Simulation summary

Formula; Case; Functional; Transition-state interatomic distance of the O–H bond made in the reaction [Å]; TS bond length of the Al–H bond that is cleaved [Å]; TS bond length of the Al–O bond that is cleaved [Å]; Lower bound on ν_imag at the transition state [1/cm]
H-terminated AlN(0001) apart from the reaction site; reaction OH* + H* → H2O(g) (recombinative desorption) at two neighbouring top atoms (Al-OH and Al-H), H-covered to 0.75 monolayer, 1.00 nm² periodic surface cell; r²SCAN+rVV10; 1.21; 2.34; 1.81; 1238